Formula, Symmetry, Method, Remark, Computed energy gap [eV]
NaAgZrCl6, P-31c, DFT-HSE06, -, 3.86
K2CoPd2O6, C2/m, DFT-HSE06, -, 2.12
Ac₂IF₅, No. 71, DFT-HSE06, -, 5.78
Na₃Pb₂TcO₆, No. 12, DFT-HSE06, -, 0.00
SrCa₂O₃, No. 164, GW (G0W0 from r2SCAN), -, 6.01
LaAgAu₄, No. 216, DFT-HSE06, -, 0.00
PaNp4S10, I4/m, DFT-HSE06, -, 0.28
Tb₂CBrCl, No. 156, DFT-HSE06, 4f levels left out, 1.45
NaGa3Te5, R32, DFT-HSE06, -, 1.87
C₁₃H₆F₅N, No. 2, DFT-HSE06, -, 3.10
Ti₂PdPtSn₂, No. 6, DFT-r2SCAN, -, 0.71
BaCeBS₄, No. 11, DFT-r2SCAN, -, 1.00